Calculated properties

When monoclinic TlScCl₂F₄ in C2/m, No. 12 is calculated with r2SCAN (remark: without LO-TO splitting), the highest-frequency Γ mode without LO–TO splitting is 503 cm-1. We ran HSE06 on rhombohedral Hf₂W₃ in R3̄m, No. 166 (on the lattice of Ti2W3) (remark: without LO-TO splitting) and found that its highest-frequency Γ mode without LO–TO splitting is 213 cm-1. When monoclinic Ca₂AuGa₃ in Cm, No. 8 (-2.4% uniaxial strain along [001]) is calculated with r2SCAN (remark: without LO-TO splitting), the highest-frequency Γ mode without LO–TO splitting is 224 cm-1. We ran HSE06 on trigonal Mg₂Zn₂S₃Te in P3m1, No. 156 (at 2 GPa) (remark: without LO-TO splitting) and found that its highest-frequency Γ mode without LO–TO splitting is 417 cm-1. We ran GFN1-xTB (tight binding) on NiSi2 in Fm-3m (+2.25% biaxial strain in the (110) plane) (remark: without LO-TO splitting) and found that its highest-frequency Γ mode without LO–TO splitting is 206 cm-1. When tetragonal Ti₃TaIn₂ in P4/mmm, No. 123 (at 10 GPa) is calculated with HISS+SOC (remark: without LO-TO splitting), the highest-frequency Γ mode without LO–TO splitting is 285 cm-1. We ran r2SCAN on Cd2Mg4S5Se in R3m (remark: without LO-TO splitting) and found that its highest-frequency Γ mode without LO–TO splitting is 397 cm-1. When orthorhombic SrCu₂O₄ in Pmna, No. 53 is calculated with PET-OMAD-S (machine-learned potential) (remark: without LO-TO splitting), the highest-frequency Γ mode without LO–TO splitting is 686 cm-1.